DFT results

r²SCAN gives Cs2TiSnMo2O8(AsO4)2 (P-1) a net magnetic moment μ of 0.00 μB/atom.
r²SCAN+rVV10 predicts that the (0001) face of Au2Bi3 (P63/mmc) has a work function of 4.26 eV.
r²SCAN+rVV10 predicts that the (110) surface of NbRe5Te8 (P1) has a surface energy of 0.51 J/m2.
r²SCAN predicts that AlHF2 (C2/c) has a calculated density of 2.68 g/cm³, an energy above the convex hull of competing phases of 31 meV/atom and an E_coh of 4.49 eV atom⁻¹.